Simulation summary

[optB88-vdW on rev-vdW-DF2 geometries] hydroxylated α-Al2O3(0001), with 15.3 bridging OH per nm², ordered monolayer of the silanetriol C8H20O3Si (O-H* + R-Si(OH)3 → O-Si(OH)2R* + H2O, R = octyl), 3.41 molecules per nm², 2 per cell (remark: this kind of calculation missed its lab check; such changes were mostly too negative; the silanes aren't cross-linked): ΔΦ (vacuum level shift, no band bending) = 1.55 eV
[BEEF-vdW on rev-vdW-DF2 geometries] adsorbate-free monoclinic WO3(001) surface, ordered monolayer of the alcohol C10H5F17O (R-OH → RO* + H*, R = 1H,1H,2H,2H-perfluorodecyl, H* on a surface anion), 1.84 molecules per nm², 1 per cell (remark: this kind of calculation missed its lab check; such changes were mostly too negative; protons moved, so the layer isn't quite the equation's product): ΔΦ (vacuum level shift, no band bending) = -0.41 eV
[optB88-vdW on rev-vdW-DF2 geometries] bare Cu(111), ordered monolayer of the thiol C6HF5S (R-SH → RS* + ½ H2, R = pentafluorophenyl), 3.04 molecules per nm², 1 per cell (remark: this kind of calculation missed its lab check; without the metal adatoms that real thiolates bind; such changes were mostly too negative; noisy by about 0.05 eV): ΔΦ = 0.30 eV
[r²SCAN+rVV10 on rev-vdW-DF2 geometries] pristine (101) face of TiO2 in the anatase structure, ordered monolayer of the thiol C11H24OS (R-SH → RS* + H*, R = 11-hydroxyundecyl, H* on a surface anion), 3.45 molecules per nm², 2 per cell (remark: this kind of calculation missed its lab check; such changes were mostly too negative; protons moved, so the layer isn't quite the equation's product): ΔΦ (vacuum level shift, no band bending) = -0.76 eV
[optB88-vdW on rev-vdW-DF2 geometries] Si(111):H (1 H per topmost Si), ordered monolayer of the alkene C6H12 (Si-H* + R-CH=CH2 → Si-CH2CH2R*, R = butyl), 5.21 molecules per nm², 2 per cell (remark: this kind of calculation missed its lab check; such changes were mostly too negative): ΔΦ (vacuum level shift, no band bending) = -0.89 eV
[BEEF-vdW on rev-vdW-DF2 geometries] Ru(0001) (clean surface), ordered monolayer of the phosphonic acid C4H11O3P (R-PO(OH)2 → RPO3* + H2, R = butyl), 3.97 molecules per nm², 1 per cell (remark: this kind of calculation missed its lab check; such changes were mostly too negative): ΔΦ = -0.94 eV
[optB88-vdW on rev-vdW-DF2 geometries] (2×1) phase of H on Ge(100) with all dimers doubly occupied (one H per dimer atom), ordered monolayer of the alkyne C6H10 (Ge-H* + R-C≡CH → Ge-CH=CHR*, R = butyl), 3.13 molecules per nm², 1 per cell (remark: this kind of calculation missed its lab check; such changes were mostly too negative): ΔΦ (vacuum level shift, no band bending) = -0.80 eV
[BEEF-vdW on rev-vdW-DF2 geometries] W(110) (clean surface), ordered monolayer of the alkyne C20H38 (R-C≡CH → RCC* + ½ H2, R = octadecyl), 4.72 molecules per nm², 1 per cell (remark: this kind of calculation missed its lab check; such changes were mostly too negative): ΔΦ = -1.04 eV
[optB88-vdW on rev-vdW-DF2 geometries] adsorbate-free monoclinic ZrO2(-111) surface, ordered monolayer of the carboxylic acid C3H6O2 (R-COOH → RCOO* + H*, R = ethyl, H* on a surface anion), 2.25 molecules per nm², 1 per cell (remark: this kind of calculation missed its lab check; such changes were mostly too negative): ΔΦ (vacuum level shift, no band bending) = -1.47 eV
[r²SCAN+rVV10 on rev-vdW-DF2 geometries] bare monoclinic HfO2(-111), ordered monolayer of the thiol C7H8S (R-SH → RS* + H*, R = benzyl, H* on a surface anion), 2.29 molecules per nm², 1 per cell (remark: this kind of calculation missed its lab check; such changes were mostly too negative): ΔΦ (vacuum level shift, no band bending) = -0.55 eV
[rev-vdW-DF2] pristine (100) face of TiN, ordered monolayer of the thiol C2H6S (R-SH → RS* + ½ H2, R = ethyl), 3.74 molecules per nm², 1 per cell (remark: this kind of calculation missed its lab check; such changes were mostly too negative): ΔΦ = 0.84 eV
[optB88-vdW on rev-vdW-DF2 geometries] bare Mo(110), ordered monolayer of the thiol C8H18S (R-SH → RS* + ½ H2, R = octyl), 3.58 molecules per nm², 1 per cell (remark: this kind of calculation missed its lab check; such changes were mostly too negative; noisy by about 0.05 eV): ΔΦ = -1.56 eV
[BEEF-vdW on rev-vdW-DF2 geometries] Au(111) (clean surface), ordered monolayer of the phosphonic acid C8H19O3P (R-PO(OH)2 → RPO3H* + ½ H2, R = octyl), 3.92 molecules per nm², 2 per cell (remark: this kind of calculation missed its lab check; such changes were mostly too negative; without the herringbone reconstruction): ΔΦ = -0.45 eV
[r²SCAN+rVV10 on rev-vdW-DF2 geometries] Co(0001) (clean surface), ordered monolayer of the thiol C11H24S (R-SH → RS* + ½ H2, R = undecyl), 3.81 molecules per nm², 1 per cell (remark: this kind of calculation missed its lab check; such changes were mostly too negative): ΔΦ = -1.85 eV
[rev-vdW-DF2] pristine (10-10) face of AlN, ordered monolayer of the thiol C18H38S (R-SH → RS* + H*, R = octadecyl, H* on a surface anion), 4.32 molecules per nm², 2 per cell (remark: this kind of calculation missed its lab check; such changes were mostly too negative): ΔΦ (vacuum level shift, no band bending) = -0.50 eV
[r²SCAN+rVV10 on rev-vdW-DF2 geometries] pristine (111) face of Cu2O, ordered monolayer of the alcohol C8H18O (R-OH → RO* + H*, R = octyl, H* on a surface anion), 4.84 molecules per nm², 3 per cell (remark: this kind of calculation missed its lab check; such changes were mostly too negative; a non-stoichiometric surface may be more stable; not every molecule is bonded to the surface; protons moved, so the layer isn't quite the equation's product; includes a rearrangement of the surface): ΔΦ (vacuum level shift, no band bending) = -1.80 eV
[rev-vdW-DF2] hydroxylated α-quartz SiO2(0001) (9.7 geminal silanols/nm²), ordered monolayer of the silanetriol C10H7F17O3Si (O-H* + R-Si(OH)3 → O-Si(OH)2R* + H2O, R = 1H,1H,2H,2H-perfluorodecyl), 3.25 molecules per nm², 2 per cell (remark: this kind of calculation missed its lab check; such changes were mostly too negative; the silanes aren't cross-linked): ΔΦ (vacuum level shift, no band bending) = 1.37 eV
[optB88-vdW on rev-vdW-DF2 geometries] Pt(111) (clean surface), ordered monolayer of the thiol C18H38S (R-SH → RS* + ½ H2, R = octadecyl), 4.28 molecules per nm², 2 per cell (remark: this kind of calculation missed its lab check; such changes were mostly too negative; noisy by about 0.05 eV): ΔΦ = -2.22 eV